BiNiO$_{3}$ (R3c), [0001] axis strained uniaxially by +2% by PET-OMAD-S (machine-learned potential) -> V/N 11.2 Å3/atom